First-principles data

| crystal | functional | remark | Ru-C distance in the transition state (breaking bond) [Å] | C-O distance in the transition state (forming bond) [Å] | magnitude of the transition state's imaginary frequency (rigid slab) [cm-1] | net Bader charge on the adsorbate in the transition state [e] | zero-point correction to the forward barrier [eV] |
|---|---|---|---|---|---|---|---|
| reaction Ru(C6H6)* + O* → Ru* + cyclo[CH(O)CHCHCHCHCH]* on Ru(10-11) | rev-vdW-DF2 | the saddle is only one stage's, and another may be higher; DFT didn't follow the whole path | 2.15 | 1.98 | 372 | -0.60 | 0.04 |